First-principles data

Calculations on rhombohedral HfMgO6Sc2 (R-3) with HSE06 yield a formation energy per atom of -3.48 eV atom⁻¹. With LDA, we obtain for rhombohedral CdNSY (R-3m) (remark: doubtful: it includes the strain energy of another functional's geometry) a formation energy per atom of -1.07 eV atom⁻¹. With r2SCAN, we obtain for Sr3Ga2SnPb (Imm2) a formation energy per atom of -0.69 eV atom⁻¹. Calculations on CdZn5Se6 (R3m) with HSE06 (remark: doubtful: it includes the strain energy of another functional's geometry) yield a formation energy per atom of -0.84 eV atom⁻¹. With vdW-DF2, we obtain for orthorhombic AuCuPd2V6 (Amm2) a formation energy per atom of -0.11 eV atom⁻¹. With MACE-MPA-0 (machine-learned potential), we obtain for monoclinic InLi5O4 (C2/m) a formation energy per atom of -1.84 eV atom⁻¹. Calculations on monoclinic SnTe4Tl2Zn2 (C2/m) with PBEsol yield a formation energy per atom of -0.28 eV atom⁻¹. Calculations on monoclinic ordered Al0.25In0.75P (Cm) with r2SCAN yield a formation energy per atom of -0.44 eV atom⁻¹. With MS-PBEl, we obtain for rhombohedral ordered CdSe0.2Te0.8 (R3m) (remark: doubtful: it includes the strain energy of another functional's geometry) a formation energy per atom of -0.47 eV atom⁻¹. Calculations on tetragonal BaLi2Te2 (I4/mmm) with PBEsol yield a formation energy per atom of -1.31 eV atom⁻¹. With r2SCAN, we obtain for rhombohedral GePb3S4 (R-3m) a formation energy per atom of -0.53 eV atom⁻¹. With optB88-vdW, we obtain for CuAl3As2Te2 (P-4m2) (remark: doubtful: it includes the strain energy of another functional's geometry) a formation energy per atom of -0.46 eV atom⁻¹. With HSE06, we obtain for cubic MoNb2Ru (Fm-3m) a formation energy per atom of -0.38 eV atom⁻¹. Calculations on monoclinic AsBa2I2SbSr2 (P2/m) with PBEsol yield a formation energy per atom of -1.48 eV atom⁻¹. With PBEsol, we obtain for cubic NiPdSb (F-43m) a formation energy per atom of -0.23 eV atom⁻¹. With MACE-MPA-0 (machine-learned potential), we obtain for orthorhombic GaMn5 (Cmmm) (remark: doubtful: it relaxed to a cell whose proportions differ from the given one's by over 8%) a formation energy per atom of -0.07 eV atom⁻¹. With r²SCAN+D3(BJ), we obtain for rhombohedral B2KO6Ta (R-3) (remark: doubtful: it includes the strain energy of another functional's geometry) a formation energy per atom of -2.78 eV atom⁻¹. Calculations on tetragonal AgAlCa2Te4 (I-42m) with PBEsol yield a formation energy per atom of -0.77 eV atom⁻¹. Calculations on trigonal CuGa2Rh3 (P-3m1) with LDA (remark: doubtful: it includes the strain energy of another functional's geometry) yield a formation energy per atom of -0.53 eV atom⁻¹. With LDA, we obtain for hexagonal Cu2GeSnY2 (P-6m2) a formation energy per atom of -0.67 eV atom⁻¹. Calculations on tetragonal La2OS2 (P4/nmm) with rVV10 yield a formation energy per atom of -2.78 eV atom⁻¹. Calculations on tetragonal MgRhSc (I4mm) with r²SCAN+rVV10 yield a formation energy per atom of -0.61 eV atom⁻¹. Calculations on orthorhombic AuSb2Sn (Cmmm) with r2SCAN yield a formation energy per atom of 0.00 eV atom⁻¹. With PBEsol, we obtain for LaScGa2 (P4/mmm) a formation energy per atom of -0.61 eV atom⁻¹. With r2SCAN, we obtain for orthorhombic Mn2N (Pnnm) a formation energy per atom of -0.35 eV atom⁻¹. With PET-OMAD-S (machine-learned potential), we obtain for monoclinic Li2SbSe3TeY (Pm) a formation energy per atom of -1.09 eV atom⁻¹. Calculations on orthorhombic BaGa2Se2Te2 (Cccm) with rev-vdW-DF2 yield a formation energy per atom of -0.96 eV atom⁻¹. With HSE06+D3(BJ), we obtain for orthorhombic AlCl4In3O4 (Fmm2) a formation energy per atom of -1.77 eV atom⁻¹. Calculations on cubic LiNbOsSi (F-43m) with r2SCAN yield a formation energy per atom of -0.54 eV atom⁻¹. With r2SCAN, we obtain for CdHgZn2Te2Se2 (Cm) a formation energy per atom of -0.54 eV atom⁻¹. Calculations on monoclinic Ba2S4Si (P2_1/m) with PBEsol yield a formation energy per atom of -1.70 eV atom⁻¹. With MACE-MPA-0 (machine-learned potential), we obtain for Ga3AlP2N2 (Pm) a formation energy per atom of -0.44 eV atom⁻¹.